First-principles data

formula & case & functional & remark & result \\
\hline
adsorbate-free Mo(110) surface & ordered monolayer of the alcohol C4H10O (R-OH → RO* + ½ H2, R = butyl), 4.77 molecules/nm², 1 per cell & BEEF-vdW on rev-vdW-DF2 geometries & not checked against measurements & ΔE$_{rxn}$ per molecule (vs uncoated surface + gas, negative if favourable) -1.52 eV; Φ$_{bare}$ 4.79 eV \\
bare m-ZrO$_2$(001) surface & ordered monolayer of the sulfonic acid C12H26O3S (R-SO3H → RSO3* + H*, R = dodecyl, H* on a surface anion), 2.48 molecules/nm², 2 per cell & BEEF-vdW on rev-vdW-DF2 geometries & not checked against measurements; the surface may rebuild to a lower form; includes a rearrangement of the surface & ΔE$_{rxn}$ per molecule (vs uncoated surface + gas, negative if favourable) -2.97 eV \\
bare anatase TiO2(101) & ordered monolayer of the carboxylic acid C7H5F9O2 (R-COOH → RCOO* + H*, R = 1H,1H,2H,2H-perfluorohexyl, H* on a surface anion), 3.45 molecules per nm², 2 per cell & optB88-vdW on rev-vdW-DF2 geometries & not checked against measurements & ΔE$_{rxn}$ per molecule (vs uncoated surface + gas, negative if favourable) -2.02 eV \\
clean (100) facet of TiC & ordered monolayer of the thiol C18H38S (R-SH → RS* + ½ H2, R = octadecyl), 4.29 molecules/nm², 2 per cell & optB88-vdW on rev-vdW-DF2 geometries & not checked against measurements & ΔE$_{rxn}$ per molecule (vs uncoated surface + gas, negative if favourable) -2.75 eV \\